La on Al's site near the interface of amorphous Al2O3 on amorphous InGa3Zn2O8, 0.4 Å into the amorphous InGa3Zn2O8 from interface 1, at a site bonded to 5 O
functional: HISS
remark: one site in one model; shallow levels aren't counted; includes a wider rearrangement of the stack
stable charge state at the a-InGa₃Zn₂O₈ VBM: 2 e
stable charge state with the Fermi level at the conduction band minimum of a-InGa₃Zn₂O₈: 0.00 e

N-on-O substitutional defect near the amorphous HfO₂/amorphous InGa₃Zn₂O₈ heterointerface, d = 1.5 Å from interface 1 into a-InGa₃Zn₂O₈, first shell 2 Ga / 1 Hf
functional: r²SCAN
remark: one site in one model; shallow levels aren't counted; includes a wider rearrangement of the stack; a more oxidized form may be more stable; its depth differs with its charge
stable charge state at the a-InGa₃Zn₂O₈ VBM: 5 e
stable charge state with the Fermi level at the conduction band minimum of a-InGa₃Zn₂O₈: 1 e